the aqueous equilibrium [Ni(C5H7O2)(H2O)4]⁺ ⇌ [Ni(C5H7O2)(OH)(H2O)3] + H⁺, ligand, in any protonation state: acetylacetonate / LC-ωPBE-D3(BJ)/SMD//B3LYP-D4 with no outer waters and a literature proton hydration energy (remark: the same calculation in ωB97M-V/SMD missed its lab check; the method's mean absolute error on like measurements is 4.1 log units) / pKa value at 25 °C 15.4
the aqueous equilibrium [Cu(C3H3O4)(H2O)2] ⇌ [Cu(C3H2O4)(H2O)2]⁻ + H⁺, ligand, in any protonation state: malonate / r²SCAN-D4/SMD//B3LYP-D4 with 12 explicit outer waters (remark: the same calculation in ωB97M-V/SMD missed its lab check; the method's mean absolute error on like measurements is 2.6 log units) / pKa value at 25 °C 0.3
H⁺ release from aqueous [Pb(HO2)(H2O)4]⁺ with elimination of H2O to form dissolved [Pb(HO2)(OH)(H2O)2], ligand, in any protonation state: peroxide / ωB97M-V/SMD//B3LYP-D4 with no outer waters and a literature proton hydration energy (remark: this method missed its lab check; the method's mean absolute error on like measurements is 4.1 log units) / pKa value at 25 °C 6.0 / standard reaction Gibbs energy at 25 °C 34.2 kJ mol⁻¹